DFT results

Ni3In2Se (P-6m2) / r²SCAN+rVV10 (remark: the magnetic order is undecided) / net moment: 0.03 μB/atom
Fe3N (C2221) / r2SCAN / net moment: 0.00 μB/atom; vs measured: Fe3N (ε, P6322): saturation moment per atom 1.49 μB (298 K)
Pb3BiNiNb3O13 (Cc) / r2SCAN / net moment: 0.00 μB/atom
Ru4BeSi2 (Pnma) / r2SCAN / net moment: 0.00 μB/atom
BeAl10O16 (R3m) / r2SCAN / net moment: 0.00 μB/atom
BaSiO3 (P63/mmc) / r2SCAN / net moment: 0.00 μB/atom
AlSF (I-4m2) / r2SCAN / net moment: 0.00 μB/atom
InGa3N4 (P-43m) / r2SCAN / net moment: 0.00 μB/atom